Compound & Functional & Segregation energy relative to the bulk [eV] & Change in n-type Schottky barrier height [eV] & Volume change on adding the dopant [Å³] \\
\hline
sample 3 of the Si/amorphous Ti0.33Si0.67 junction with Si replaced by C at site 10 of the film (neighbour shell of 4 Ti and 4 Si) & r²SCAN (VASP, relaxed) & -1.14 & -0.0889 & 3.23 \\